Computed values

compound & system & theory & remark & lg(k/s⁻¹) for the reaction starting from the adsorbed state, 250 °C \\
\hline
amorphous HfO$_2$ with 6.7×10¹⁴ OH/cm² & reaction Hf(NMe2)4 → HfC8H24N4(H)* (in which the surface's O-H bond parts, with what it took from the surface in brackets; Hf(NMe2)4 = tetrakis(dimethylamido)hafnium) at a full inhibitor layer of trichloro(propyl)silane (bound by Si(nPr)Cl3 + H* → SiC3H7Cl2* + HCl; 2.5 per nm²), less one molecule per cell,, 1.19 nm² cell, gas at 10 Pa & transition-state theory on ωB97M-V//r2SCAN+rVV10 & not checked against measurements; one patch of a glass that a learned potential made; with estimated vibrations & 10.0 \\
amorphous SiO2 with 4.1 OH per nm² & reaction O-[C2H6ClSi]* + Hf(NMe2)4 → O-Hf(NMe2)3* + [C2H6ClSi]NMe2 (Hf(NMe2)4 = tetrakis(dimethylamido)hafnium) at a full inhibitor layer of dichlorodimethylsilane (bound by SiMe2Cl2 + H* → SiC2H6Cl* + HCl; 2.8 per nm²), less one molecule per cell,, 1.45 nm² cell, gas at 10 Pa & transition-state theory on ωB97M-V//r2SCAN+rVV10 & not checked against measurements; from a constrained structure, not a true saddle; one patch of a glass that a learned potential made; the slab has a lower form; the true top may be higher; with estimated vibrations & 3.3 \\
OH- and NH-terminated β-Si$_3$N$_4$(0001) (6.0 OH/nm², 6.0 NH/nm²) & reaction O-[C3H9Si]* + HfCl4 → O-HfCl3* + [C3H9Si]Cl at a full inhibitor layer of (dimethylamino)trimethylsilane (bound by SiMe3(NMe2) + H* → SiC3H9* + C2H7N; 2.0 per nm²), less one molecule per cell,, 1.50 nm² cell, gas at 10 Pa & transition-state theory on ωB97M-V//r2SCAN+rVV10 & not checked against measurements; the slab has a lower form; with estimated vibrations & -18.2 \\
Si(100)-(2×1):H with one H per dimer atom & reaction Si-H* + Ru(tmm)(CO)3 → Si-Ru(CO)3(tmm·H)* (Ru(tmm)(CO)3 = tricarbonyl(trimethylenemethane)ruthenium) at a full inhibitor layer of butylphosphonic acid (bound by BuPO3H2 + H* → PC4H10O3* + H2; 5.1 per nm²), less one molecule per cell,, 1.18 nm² cell, gas at 10 Pa & transition-state theory on optB88-vdW//r2SCAN+rVV10 & not checked against measurements; a surface atom is drawn up, over an unknown barrier; from a constrained structure, not a true saddle; other bonds change too; with estimated vibrations & -39.8 \\
clean W(110) surface & reaction Hf(MeCp)2Me(OMe) → C14H19HfO* + H* (by C-H scission; Hf(MeCp)2Me(OMe) = methoxo(methyl)bis(methylcyclopentadienyl)hafnium) at a full inhibitor layer of butylphosphonic acid (bound by BuPO3H2 → PC4H10O3* + ½ H2; 5.4 per nm²), 1.48 nm² cell, gas at 10 Pa & transition-state theory on optB88-vdW//r2SCAN+rVV10 & not checked against measurements; from a constrained structure, not a true saddle; the inhibitors move aside, over an unknown barrier; with estimated vibrations & -69.1 \\
model native oxide of Mo: a-MoO$_3$, 4.1 OH nm⁻² & reaction Hf(NMe2)4 → Hf(NMe2)3* + NMe2* (Hf(NMe2)4 = tetrakis(dimethylamido)hafnium) at a full inhibitor layer of (dimethylamino)trimethylsilane (bound by SiMe3(NMe2) + H* → SiC3H9* + C2H7N; 2.7 per nm²), less one molecule per cell,, 1.46 nm² cell, gas at 10 Pa & transition-state theory on rev-vdW-DF2//r2SCAN+rVV10 & not checked against measurements; from a constrained structure, not a true saddle; one patch of a glass that a learned potential made; with estimated vibrations & -0.5 \\
clean Cu(111) surface & reaction [C5HF6O2]* + Ru(EtCp)2 → EtCp* + [C5HF6O2]Ru(EtCp)* (Ru(EtCp)2 = bis(ethylcyclopentadienyl)ruthenium) at a full inhibitor layer of hexafluoroacetylacetone (enol) (bound by Hhfac → C5HO2F6* + ½ H2; 2.7 per nm²), 1.48 nm² cell, gas at 10 Pa & transition-state theory on optB88-vdW//r2SCAN+rVV10 & not checked against measurements; from a constrained structure, not a true saddle; with estimated vibrations & -19.0 \\
amorphous Al$_2$O$_3$ with 7.2×10¹⁴ OH/cm² & reaction O-[C4H12NSi]* + AlMe3 → O-AlMe2* + [C4H12NSi]Me (AlMe3 = trimethylaluminium) at a full inhibitor layer of bis(dimethylamino)dimethylsilane (bound by SiMe2(NMe2)2 + H* → SiC4H12N* + C2H7N; 1.8 per nm²), less one molecule per cell,, 1.11 nm² cell, gas at 10 Pa & transition-state theory on HSE06-D3(BJ)//r2SCAN+rVV10 & not checked against measurements; from a constrained structure, not a true saddle; one patch of a glass that a learned potential made; other bonds change too; the slab has a lower form; with estimated vibrations & -0.5 \\
clean TiN(100) & reaction HfCl4 → HfCl3* + Cl* at a full inhibitor layer of ethanol (bound by EtOH → C2H5O* + ½ H2; 6.7 per nm²), less one molecule per cell,, 1.78 nm² cell, gas at 10 Pa & transition-state theory on rev-vdW-DF2//r2SCAN+rVV10 & not checked against measurements; from a constrained structure, not a true saddle; the rate leaves out the wait in a deeper state, so may be far too fast; the top may be a constrained point on the way into the layer; with estimated vibrations & 9.1 \\
clean Ru(0001) surface & reaction Hf(OiPr)4 → Hf(OiPr)3* + OiPr* (Hf(OiPr)4 = tetraisopropoxohafnium), 1.57 nm² cell, gas at 10 Pa & transition-state theory on rev-vdW-DF2//r2SCAN+rVV10 & this method missed its lab check on sticking probabilities; the saddle may be that of another motion & 8.1 \\
clean Co(0001) surface & reaction [C2H5O]* + Hf(NMe2)4 → NMe2* + [C2H5O]Hf(NMe2)3 (Hf(NMe2)4 = tetrakis(dimethylamido)hafnium) at a full inhibitor layer of ethanol (bound by EtOH → C2H5O* + ½ H2; 5.4 per nm²), less one molecule per cell,, 1.47 nm² cell, gas at 10 Pa & transition-state theory on rev-vdW-DF2//r2SCAN+rVV10 & not checked against measurements; an unconfirmed saddle; the reference layer relaxed to a lower form; with estimated vibrations & -7.2 \\
Cu$_2$O(100) slab with 5.6 bridge-bonded OH per nm² (native Cu oxide model) & reaction O-[C6H11]* + Hf(NMe2)4 → O-Hf(NMe2)3* + [C6H11]NMe2 (Hf(NMe2)4 = tetrakis(dimethylamido)hafnium) at a full inhibitor layer of 3-hexyne (bound by hexyne + H* → C6H11*; 2.8 per nm²), 1.43 nm² cell, gas at 10 Pa & transition-state theory on rev-vdW-DF2//r2SCAN+rVV10 & not checked against measurements; a higher saddle may lie on the way; from a constrained structure, not a true saddle; with estimated vibrations & -23.7 \\
Si0.5Ge0.5(100)-(2×1), with one H on each dimer atom & reaction Ru(tmm)(CO)3 → Ru(tmm)(CO)2* + CO (Ru(tmm)(CO)3 = tricarbonyl(trimethylenemethane)ruthenium), 1.22 nm² cell, gas at 10 Pa & transition-state theory on rev-vdW-DF2//r2SCAN+rVV10 & this method missed its lab check on sticking probabilities; one random arrangement of the alloy; with estimated vibrations & -5.3 \\
NH$_2$/OH/NH-terminated amorphous Si$_2$N$_2$O (1.7, 3.4 and 3.4 groups/nm², respectively) & reaction N-H* + Si2H6 → N-SiH2(SiH3)* + H2, 1.18 nm² cell, gas at 10 Pa & transition-state theory on optB88-vdW//r2SCAN+rVV10 & r2SCAN+rVV10 missed its lab check on sticking probabilities; its edge-sharing tetrahedra may be unusually reactive; one patch of a glass that a learned potential made; the slab has a lower form; with estimated vibrations & -3.5 \\
clean Mo(110) surface & reaction SiMe3Cl → SiC3H9* + Cl* (SiMe3Cl = chlorotrimethylsilane), 1.12 nm² cell, gas at 10 Pa & transition-state theory on rev-vdW-DF2//r2SCAN+rVV10 & this method missed its lab check on sticking probabilities; with estimated vibrations & 8.7 \\